{"formula": "gas-phase dissociative electron attachment e⁻ + Sn(OtBu)3 → Sn(OtBu)2 + OtBu⁻", "xc": "PBE0-D3(BJ)//ωB97X-D3(BJ)", "remark": "not checked against measurements", "thermochemical onset at 0 K [eV]": -0.26}
{"formula": "the reaction Me-amd* + CH3CH2OH* → HMe-amd* + CH3CH2O* on Rh(111)", "case": "HMe-amd: N,N'-dimethylacetamidine, Me-amd: N,N'-dimethylacetamidinate", "xc": "harmonic transition-state theory on RPBE//rev-vdW-DF2", "log10 of the site-normalized forward rate constant in s⁻¹ at unit coverages, 200 °C": 3.8, "log10 of the site-normalized forward rate constant in s⁻¹ at unit coverages, 300 °C": 4.9, "log10 of the site-normalized forward rate constant in s⁻¹ at unit coverages, 400 °C": 5.7, "common logarithm of the rate constant of the back reaction in s⁻¹ per site, at 300 °C and unit coverages": 10.2}
{"formula": "clean TiSi₂(001) with the C54 structure", "case": "MoO2Cl2 adsorbed on a full inhibitor layer of acetylacetone (enol) (bound by Hacac → C5H7O2* + H*; 2.6 per nm²), less one molecule per cell,, 1.57 nm² cell, gas at 10 Pa", "xc": "transition-state theory on r2SCAN+rVV10", "remark": "not checked against measurements; the slab has a lower form; with estimated vibrations", "log10 of the equilibrium site occupancy (fraction of sites) by the intact molecule at 400 °C, neglecting reactions": 0.0}
{"formula": "one extra H2O molecule (intact or dissociated into two OH groups) in amorphous In-Ga-Zn-O (In:Ga:Zn = 1:1:2)", "case": "at a site beside a void where it rests at charge 0 as two hydroxyls, with O bonded to Ga at 1.86 Å, In at 2.21 Å, and O bonded to Zn at 1.96 Å, Zn at 2.11 Å, In at 2.22 Å", "xc": "HSE06 (relaxed in HSE06)", "remark": "a learned potential made the glass; not checked against measurements, and a related check on crystals missed; one site in one model", "energy of the dissociated state (two OH groups) relative to the molecular state [eV]": -0.94}
{"formula": "silicon-I", "case": "(Te_Si + Oᵢ) complex, charge 0, Cs symmetry", "xc": "RPBE at r2SCAN's lattice", "mean bond length d_O–Si from the defect O to its 2 nearest Si atoms (64-atom host supercell, 1×1×1 k-mesh) [Å]": 1.639}
{"formula": "the gas-phase ion-pair formation e⁻ + LuI3 → LuI2⁺ + I⁻ + e⁻", "xc": "B2GP-PLYP-D3(BJ)//ωB97X-D3(BJ)", "remark": "not checked against measurements", "thermochemical onset at 0 K [eV]": 7.68}
{"formula": "bare Ru(0001) versus amorphous HfO2 with 6.7 OH per nm²", "case": "initial uptake of tetrakis(dimethylamido)hafnium after the inhibitor chlorotrimethylsilane (100 Pa; a full layer wherever it stays), precursor at 10 Pa", "xc": "transition-state theory on r2SCAN+rVV10 (no better than guessing on published processes)", "remark": "this method missed its lab check on sticking probabilities; first steps on ideal surfaces, not a film's selectivity; one patch of a glass that a learned potential made; the limits are for a further step that takes 1 s or no time; this approach missed its lab check on selectivity; uptake on HfO2 is rough; uptake on Ru(0001) may be too high", "lower bound on log10(r_uptake on Ru(0001) / r_uptake on HfO₂) at 150 °C": 5.2, "lower bound on log10(r_uptake on Ru(0001) / r_uptake on HfO₂) at 250 °C": 6.4, "upper bound of log_10(r_Ru(0001)/r_HfO₂), r = uptake rate, at 150 °C": 18.2, "upper bound of log_10(r_Ru(0001)/r_HfO₂), r = uptake rate, at 250 °C": 17.5}
{"formula": "bare (110)-oriented molybdenum surface", "case": "ordered monolayer of the carboxylic acid C5H10O2 (R-COOH → RCOO* + ½ H2, R = butyl), 4.09 molecules per nm², 2 per cell", "xc": "optB88-vdW on rev-vdW-DF2 geometries", "remark": "not checked against measurements; noisy by about 0.05 eV", "bare-substrate work function [eV]": 4.85}
{"formula": "wurtzite cadmium sulfide", "case": "point defect Ag_Cd, with the pure elements as reservoirs", "xc": "r2SCAN+rVV10 with HSE06 band edges", "remark": "not checked against measurements", "defect formation energy E^f for a mid-gap Fermi level [eV]": 2.10, "ground-state defect charge for EF − EV = Eg/2 [e]": -1}
{"formula": "reaction in which OH⁻, accompanied by N(CH₃)₄⁺, splits the Si–N bond of the silicon nitride model fragment SiF₃-N(SiH₃)₂ in an aqueous medium", "case": "3 further explicit waters, etchant at 1 mol/L, its parts already together, associative path", "xc": "ωB97M-V/SMD//B3LYP-D4", "remark": "this method missed its lab check; no saddle was found, so a constrained structure stands in for it", "ΔG‡(TS1) vs. separated reactants (Si–O formation + H transfer, 25 °C) [kJ/mol]": 27.4}
{"formula": "layer of adsorbed methylcyclopentadienyl on Ir(111)", "case": "1.03 nm² cell", "xc": "r2SCAN+rVV10//rev-vdW-DF2", "remark": "not checked against measurements; a forced packing, past saturation", "E_form per adsorbate (mean, 3.9 nm⁻², reference states CH₄(g), H₂(g)) [eV]": 5.94}
{"formula": "amorphous InGaZnO4", "case": "O atom (neighbours Ga at 1.90 Å (which has 5 O), Ga at 1.91 Å (5 O), In at 2.16 Å (6 O), In at 2.26 Å (6 O)), defect-free, quenched sample 8", "xc": "DFT-r2SCAN", "remark": "not checked against measurements; a learned potential made the glass", "O 1s XPS binding energy shift (initial-state approximation) referenced to the mean of all O sites in the defect-free film [eV]": -0.02}
{"formula": "amorphous SiO2 with 4.1 OH per nm²", "case": "tetrakis(dimethylamido)zirconium adsorbed on a full inhibitor layer of bis(dimethylamino)dimethylsilane (bound by SiMe2(NMe2)2 + H* → SiC4H12N* + C2H7N; 2.1 per nm²), less one molecule per cell,, 1.45 nm² cell", "xc": "r2SCAN+rVV10", "remark": "one patch of a glass that a learned potential made; the reference layer relaxed to a lower form; the slab has a lower form", "shortest H–O distance between the molecule and the surface (H in the molecule, O in the surface) [Å]": 2.41, "Zr height of the precursor above the pristine layer's top heavy atom [Å]": 0.4, "net Bader charge of the adsorbed molecule [e]": 0.02}
{"formula": "Nb-Rh compound NbRh", "sg": "#123", "case": "r2SCAN structure", "xc": "DFT-r2SCAN", "remark": "the lattice has imaginary phonons at 295 K in one or more functionals", "⟨vF⟩ [×10⁵ m/s]": 7.01}
{"formula": "(011) hafnium monosilicide surface", "sg": "#62", "case": "outer planes as cut: Si2/Hf2/Hf2/Si2 at depths of 0.0/0.8/1.6/2.4 Å, axes: 6.9 × 3.8 × 5.2 Å", "xc": "RPBE//rev-vdW-DF2", "remark": "not checked against measurements", "E_surf [J/m2]": 1.8}
{"formula": "beta-gallium oxide", "case": "point defect Hf_Ga, octahedral Ga site, charge +1, no free-carrier scattering, 1e20 defects/cm³, averaged over directions", "xc": "r2SCAN + T-matrix and Boltzmann transport", "remark": "this method missed its lab check on dopants that give free carriers; the defect's scattering is probably a little low", "phonon thermal conductivity at 300 K with defect-induced force-constant changes but no mass difference [W/(m·K)]": 17.3}
{"formula": "zincite (zinc oxide)", "case": "(F_O + Sn_Zn) complex, charge +1, atom: Sn with 3 O at 2.09 to 2.10 Å, part of the defect", "xc": "PBEsol ΔSCF on r2SCAN geometries", "remark": "such values missed their lab check, which had only other elements", "Sn 3d core-level binding energy shift relative to substitutional Sn on the Zn site in charge state +2 [eV]": -1.48}
{"formula": "Sr-substituted wurtzite Zn₀.₆₇Mg₀.₃₃O (4.17% cation-site substitution)", "case": "stress-free, one quasi-random Zn30Mg16Sr2O48 cell", "xc": "DFT-HSE06", "remark": "this method missed its lab check", "calculated band-gap energy (counting any defect levels) [eV]": 3.3}
{"formula": "breakup of the free negative ion WF₄(NH₂)⁻ into WF₃(NH₂) and F⁻ fragments", "xc": "ωB97M-V//ωB97X-D3(BJ)", "remark": "not checked against measurements", "energy of dissociation at 0 K [eV]": 3.49}
{"formula": "the gas-phase abstraction SiCl(CH3)3 + SiH3 → Si(CH3)3 + SiH3Cl", "xc": "ωB97X-D3(BJ)", "length of the reacting Si–Cl bond in the first reactant [Å]": 2.08, "Mayer bond index for the Si-Cl bond that reacts in the first reactant": 1.09, "Hirshfeld atomic charge on silicon in reactant 1 [e]": 0.39}
{"formula": "non-crystalline In–Ga–Zn oxide with [In]:[Ga]:[Zn] = 4:2:3", "case": "O atom (bonded to 3 In and 1 Zn; 3.82 Å from the defect) at interstitial H (charge -1; as a hydroxyl; nearest metals Ga at 2.4 Å, Zn at 2.5 Å, Ga at 2.8 Å, Ga at 2.9 Å and In at 3.0 Å)", "xc": "DFT-r2SCAN", "remark": "not checked against measurements; a learned potential made the glass; it may ionize in a larger cell; metals trap two of the electrons, and in HSE06 such forms are almost never as stable as charge +1; includes a lasting rearrangement of the glass; without the cell's charged background, about 0.2 eV higher per unit of positive charge; with the core hole its sign may differ", "O 1s XPS binding energy shift (initial-state approximation) referenced to the mean of all O sites in the defect-free film [eV]": 0.43, "defect-induced initial-state shift in the O 1s binding energy of the same atom [eV]": -0.07}
{"formula": "wurtzite Al0.67Sc0.33N with La on 4.17% of the cation sites", "case": "stress-free, one quasi-random Al30Sc16La2N48 cell", "xc": "DFT-PBEsol", "remark": "the same calculation in r2SCAN+rVV10 missed its lab check", "ion-clamped dielectric constant perpendicular to c": 5.69, "high-frequency relative permittivity ε∞ along c": 5.92}
{"formula": "the gas-phase dissociative electron attachment e⁻ + Si(nPr)Cl3 → SiCl3 + nPr⁻", "xc": "CCSD(T)//ωB97X-D3(BJ)", "remark": "not checked against measurements", "thermochemical onset at 0 K [eV]": 3.96}
{"formula": "thiophene adsorbed on bare α-MoO3(010)", "case": "coverage 0.77 per nm², intact", "xc": "RPBE-D3//r2SCAN+rVV10", "remark": "not checked against measurements; the gap nearly closes, so it's sensitive to the cell and method", "adsorbate binding energy Eb (more negative = stronger binding) [eV]": -0.32}